| Formula | Case | Method | Remark | Binding energy offset of the zirconium 3d5/2 photoemission peak from the substrate's own peak [eV] |
|---|---|---|---|---|
| bare monoclinic ZrO2(001) | surface Zr atom (bonded to 6 O; 0.9 Å below the adsorbate-free surface's top heavy atom) beside reacted SiMe3Cl (split into C3H9Si (on O) and Cl (on Zr)), coverage 0.93 per nm² | PBEsol ΔSCF on r2SCAN+rVV10 geometries | its lab check passed, but had no case like this; the surface is metastable, as it has a lower form; other products may be lower; less sure for a transition metal in a compound | 0.01 |